crystal & case & method & remark & result \\
\hline
α-cristobalite SiO₂(101) surface with a coverage of 4.9 Cl/nm² & etch step (*O)3SiCl + HF(g) + NH3(g) → (*O)2SiClF + *OH + NH3(g) (HF breaking the Si-O back bond, with NH3 as the proton's relay), cell area 1.63 nm² & HSE06-D3(BJ)//r2SCAN+rVV10 with a CCSD(T) cluster correction & not checked against measurements; a better way to the gas may need less & desorption energy E_des of the volatile product 0.56 eV \\
hydroxylated α-Al₂O₃(0001) surface with 15.3 nm⁻² of bridging OH & reaction O-H* + As(NMe2)3 → O-As(NMe2)2* + HNMe2 (first ligand exchange), cell area 1.37 nm² & r2SCAN+rVV10 & not checked against measurements; includes a rearrangement after desorption & volatile by-product desorption energy -0.83 eV \\
AlN(101̄0) surface with one NH₂ bonded to each topmost Al atom and one H to each topmost N atom & reaction NH2* + H2O2 → OOH* + NH3 (surface group's replacement), cell area 0.93 nm² & r2SCAN+rVV10 & not checked against measurements; includes a rearrangement after desorption; other bonds change too & volatile by-product desorption energy -0.68 eV \\